Simulation summary

crystal & symmetry & system & experiment & theory & result \\
\hline
K2PdClBr3 & Amm2 & - & - & DFT (r2SCAN) & lattice constant a 4.240 Å; b-axis lattice constant 10.13 Å; unit cell dimension c 10.66 Å; crystal density 3.336 g/cm³; mean nearest-neighbour distance 2.644 Å \\
ZnAl2Se4 & I-42m & +2% biaxial strain in the (110) plane & unstrained ZnAl2Se4 (I-4): density 4.37 g/cm³ (direct experimental density, not x-ray) & hybrid DFT (HSE06) & lattice constant a 5.490 Å; unit cell dimension c 11.61 Å; crystal density 4.131 g/cm³; mean nearest-neighbour distance 2.429 Å; minimum first-shell distance around Zn 2.487 Å; maximum first-shell Zn–neighbour separation r$_{max}$ 2.492 Å \\
Cu2 La1 Mg1 & Fm$\bar{3}$m & +1.2% biaxial strain in the (111) plane & - & hybrid DFT (HSE06) & cell volume per atom 21 Å³ per atom \\
MnSiO3 & R-3 & on the lattice of MnGeO3 & - & BLYP & total magnetic moment per atom 0.0 μB per atom \\